Computed values

Crystal & Space group & Case & Functional & Remark & Result \\
\hline
wurtzite AlN & P63mc & Zr on Al's site next to Zr on Al's site, charge +1, spin 1/2, about Cs symmetry, nucleus: N with 3 Al at 1.87 to 1.89 Å and 1 Zr at 2.09 Å, 2.09 Å from the atom with the most spin, mean of 2 alike & PBEsol on HSE06 geometries & - & isotropic ¹⁴N hfcc 7.13 MHz; axial part b of the ¹⁴N hyperfine interaction (A∥ = a_iso + 2b) 1.74 MHz; CQ(¹⁴N) -0.89 MHz; net spin within the atom's Voronoi cell 0.037 electrons \\
disilicon dinitride oxide (Si₂N₂O) & Cmc2₁, no. 36 & complex of nitrogen on the oxygen site and nitrogen on the oxygen site (N(O)–N(O)), charge -1, spin 1/2, about Cs symmetry, nucleus: N with 3 Si at 1.72 to 1.73 Å, 2.76 Å from the atom with the most spin, mean of 2 alike & DD-PBE0 on HSE06 geometries & this charge is never the stable one & isotropic ¹⁴N hfcc 1.71 MHz; axial part b of the ¹⁴N hyperfine interaction (A∥ = a_iso + 2b) 1.55 MHz; CQ(¹⁴N) -2.10 MHz; net spin within the atom's Voronoi cell 0.024 electrons \\
monoclinic zirconia & P2₁/c, no. 14 & complex of a substitutional tantalum impurity at the zirconium site and a substitutional nitrogen impurity at the oxygen site (Ta(Zr)–N(O)), charge +1, spin 1/2, on the O site with 3 Zr at a mean 2.09 Å, about C1 symmetry, nucleus: N with 1 Ta at 2.03 Å and 2 Zr at 2.18 to 2.25 Å, part of the defect and with the most spin & DD-PBE0 on HSE06 geometries & this charge is never the stable one & isotropic ¹⁴N hfcc 17.5 MHz; axial part b of the ¹⁴N hyperfine interaction (A∥ = a_iso + 2b) 36.0 MHz; CQ(¹⁴N) 6.14 MHz; net spin within the atom's Voronoi cell 0.830 electrons \\
hexagonal gallium nitride & - & substitutional rhenium impurity at the gallium site (Re(Ga)), charge +2, spin 1, about C3v symmetry, nucleus: N with 4 Ga at 1.93 to 1.96 Å, 4.95 Å from the atom with the most spin, mean of 3 alike & PBEsol on HSE06 geometries & - & isotropic ¹⁴N hfcc 0.91 MHz; axial part b of the ¹⁴N hyperfine interaction (A∥ = a_iso + 2b) 0.18 MHz; CQ(¹⁴N) 0.33 MHz; net spin within the atom's Voronoi cell 0.006 electrons \\
β-silicon nitride & P6₃/m, no. 176 & complex of silicon on the nitrogen site and silicon on the nitrogen site (Si(N)–Si(N)), charge +1, spin 1/2, on the N site with 3 Si at a mean 1.73 Å and the N site with 3 Si at a mean 1.73 Å, about C3 symmetry, nucleus: N with 3 Si at 1.71 to 1.73 Å, 5.42 Å from the atom with the most spin, mean of 3 alike & PBEsol on HSE06 geometries & this charge is never the stable one & isotropic ¹⁴N hfcc 0.52 MHz; axial part b of the ¹⁴N hyperfine interaction (A∥ = a_iso + 2b) 0.28 MHz; CQ(¹⁴N) -2.09 MHz; net spin within the atom's Voronoi cell 0.005 electrons \\
h-boron nitride & P6₃/mmc, no. 194 & complex of an interstitial hydrogen atom and a substitutional carbon impurity at the nitrogen site (Hᵢ–C(N)), at the measured lattice, charge -1, spin 1/2, about C3v symmetry, nucleus: N with 3 B at 1.43 to 1.48 Å, 2.3 Å from the atom with the most spin, mean of 3 alike & PBEsol on HSE06 geometries & this charge is never the stable one & isotropic ¹⁴N hfcc 2.72 MHz; axial part b of the ¹⁴N hyperfine interaction (A∥ = a_iso + 2b) 0.81 MHz; CQ(¹⁴N) -0.37 MHz; net spin within the atom's Voronoi cell 0.018 electrons \\
baddeleyite-type hafnium oxide & - & complex of a substitutional nitrogen impurity at the oxygen site and a substitutional indium impurity at the hafnium site (N(O)–In(Hf)), charge +3, spin 1/2, on the O site with 3 Hf at a mean 2.08 Å, about C1 symmetry, nucleus: N with 2 O at 1.34 to 1.37 Å and 2 Hf at 2.43 to 2.58 Å, part of the defect and with the most spin & HSE06 & - & isotropic ¹⁴N hfcc 42.1 MHz; axial part b of the ¹⁴N hyperfine interaction (A∥ = a_iso + 2b) 40.9 MHz; CQ(¹⁴N) 4.96 MHz; ηQ 0.40; net spin within the atom's Voronoi cell 0.658 electrons; atomic s spin population ρs (PAW sphere) 0.023 electrons \\
wurtzite ZnO & P63mc & N on O's site next to S on O's site, charge +2, spin 1/2, about C1 symmetry, nucleus: N with 1 S at 1.67 Å and 3 Zn at 2.05 to 2.09 Å, part of the defect and with the most spin & DD-PBE0 on HSE06 geometries & - & isotropic ¹⁴N hfcc 15.8 MHz; axial part b of the ¹⁴N hyperfine interaction (A∥ = a_iso + 2b) 22.0 MHz; CQ(¹⁴N) -4.90 MHz; net spin within the atom's Voronoi cell 0.416 electrons \\
zircon-type hafnium silicate & - & complex of a substitutional nitrogen impurity at the oxygen site and a substitutional boron impurity at the silicon site (N(O)–B(Si)), charge +3, spin 1/2, about C1 symmetry, nucleus: N with 1 O at 1.17 Å, part of the defect and with the most spin & r2SCAN on HSE06 geometries & in a test radical the isotropic part was over 25% off the all-electron value & isotropic ¹⁴N hfcc 36.1 MHz; axial part b of the ¹⁴N hyperfine interaction (A∥ = a_iso + 2b) 43.0 MHz \\
theta-alumina & - & complex of a substitutional silicon impurity at the aluminum site and a substitutional nitrogen impurity at the oxygen site (Si(Al)–N(O)), charge +1, spin 1/2, on the Al site with 4 O at a mean 1.77 Å and the O site with 3 Al at a mean 1.79 Å, about C1 symmetry, nucleus: N with 1 Si at 1.72 Å and 2 Al at 1.86 to 1.97 Å, part of the defect and with the most spin & r2SCAN on HSE06 geometries & in a test radical the isotropic part was over 25% off the all-electron value & isotropic ¹⁴N hfcc 50.6 MHz; axial part b of the ¹⁴N hyperfine interaction (A∥ = a_iso + 2b) 39.5 MHz \\